We ran rev-vdW-DF2//r²SCAN+rVV10 on the reaction O-SiH2I* + H → O-SiH2* + HI (ligand's removal by a hydrogen atom; following O-H* + SiH2I2 → O-SiH2I* + HI; the grafted Si is bonded to one O of the surface) on SiO₂(101) (α-cristobalite, 4.9 single silanols/nm²) (simulation cell of area 1.63 nm²) (remark: not checked against measurements; no other adsorption site was searched) and found that its reactant Ead (negative for exothermic adsorption) is -0.06 eV.
We ran RPBE//r²SCAN+rVV10 on the reaction B2H6(g) → BH3* + BH3(g) (dissociative adsorption) at the two atoms of one dimer (bare Si and bare Si) on otherwise Cl-covered Si(001) with a (2×1) reconstruction (surface supercell of 2.36 nm²) (remark: not checked against measurements) and found that its pre-reaction adsorption energy, negative when bound is 0.08 eV and its net reaction energy including product desorption, from separated reactants to separated products is 0.25 eV.